DFT results

harmonic transition-state theory on RPBE//rev-vdW-DF2 predicts that the reaction N2H4* → 2 NH2* on Ir(111) precovered with 7.8 Cl per nm² (1.03 nm² cell) (remark: the layer rearranges into a higher form than its reference, and a lower one may exist; the search may have missed a lower arrangement of the layer; the saddle is mainly another motion than the bond's breaking) has a log10 of the forward rate constant in s⁻¹ at 200 °C of 3.6, a log10 of the forward rate constant in s⁻¹ at 300 °C of 5.5, a log10 of the forward rate constant in s⁻¹ at 400 °C of 6.9 and a log10(k_rev/s⁻¹) at 300 °C, per site at unit coverages of 8.6. harmonic transition-state theory on RPBE//rev-vdW-DF2 gives the reaction Al(CH3CH(CH2)CH3)(dmap)* → Al(dmap)* + CH3CH(CH2)CH3* on Al-terminated Ni2Al3(10-11) (dmap: 1-dimethylamino-2-propoxide) a log10 of the forward rate constant in s⁻¹ at 200 °C of -0.3, a log10 of the forward rate constant in s⁻¹ at 300 °C of 2.0, a log10 of the forward rate constant in s⁻¹ at 400 °C of 3.6 and a log10(k_rev/s⁻¹) at 300 °C, per site at unit coverages of 0.1. harmonic transition-state theory on optB88-vdW//rev-vdW-DF2 predicts that the fragmentation of surface-bound Rh(CH2CHCH2)(CO)2 into surface-bound Rh(CH2CHCH2)(CO) and CO on the (111) face of rhodium initially covered by 7.9 CO/nm² (in-plane cell area 1.01 nm²) (remark: the same calculation in rev-vdW-DF2 missed its lab check on clean surfaces' barriers; may be too fast, as any rise to the separated fragments isn't counted) has a log10 of the forward rate constant in s⁻¹ at 200 °C of 9.5, a log10 of the forward rate constant in s⁻¹ at 300 °C of 10.2, a log10 of the forward rate constant in s⁻¹ at 400 °C of 10.6 and a log₁₀ of the reaction probability per gas-surface collision at 300 °C, without blocking by the layer of 0.0. harmonic transition-state theory on rev-vdW-DF2 predicts that the dissociation of adsorbed HCHO into adsorbed CH2 and O on CH2CHCH2-precovered Ru(0001) (2.9 CH2CHCH2 per nm²) (in-plane cell area 1.02 nm²) (remark: this method missed its lab check on clean surfaces' barriers) has a log10 of the forward rate constant in s⁻¹ at 200 °C of 3.5, a log10 of the forward rate constant in s⁻¹ at 300 °C of 5.2, a log10 of the forward rate constant in s⁻¹ at 400 °C of 6.4 and a log10(k_rev/s⁻¹) at 300 °C, per site at unit coverages of -4.0. harmonic transition-state theory on RPBE//rev-vdW-DF2 gives CH3CCH(a) → CH3CC(a) + H(a) on CoSi2(110)-Co/Si a log10 of the forward rate constant in s⁻¹ at 200 °C of -3.7, a log10 of the forward rate constant in s⁻¹ at 300 °C of -0.7, a log10 of the forward rate constant in s⁻¹ at 400 °C of 1.5, a log10(k_rev/s⁻¹) at 300 °C, per site at unit coverages of 6.0 and a log10 of the reactive sticking probability at 300 °C of -4.3. harmonic transition-state theory on r²SCAN+rVV10//rev-vdW-DF2 predicts that the elementary step MoO2Cl2* + Si* ⟶ MoO2Cl* + SiCl* on Si-precovered Mo(321) at 5.4 Si per nm² (in-plane cell area 1.11 nm²) (remark: the same calculation in rev-vdW-DF2 missed its lab check on clean surfaces' barriers; it may split as it lands; the barrier may be too low, as DFT didn't follow the whole path; may be too fast, as any rise to the separated fragments isn't counted) has a base-10 logarithm of the per-site forward rate constant in s⁻¹ at 200 °C and unit coverages of 1.7, a base-10 logarithm of the per-site forward rate constant in s⁻¹ at 300 °C and unit coverages of 3.6 and a base-10 logarithm of the per-site forward rate constant in s⁻¹ at 400 °C and unit coverages of 4.9. harmonic transition-state theory on r²SCAN+rVV10//rev-vdW-DF2 predicts that the reaction AlCpCl* → Al(Cp)* + Cl* on Al/Ru-terminated RuAl(110) (remark: the same calculation in rev-vdW-DF2 missed its lab check on barriers; an adsorbate's ring lies on the surface, and has nearly left its metal; the slab's lower magnetic state isn't used) has a log10 of the forward rate constant in s⁻¹ at 200 °C of 7.3, a log10 of the forward rate constant in s⁻¹ at 300 °C of 8.1, a log10 of the forward rate constant in s⁻¹ at 400 °C of 8.7 and a log10(k_rev/s⁻¹) at 300 °C, per site at unit coverages of 12.5.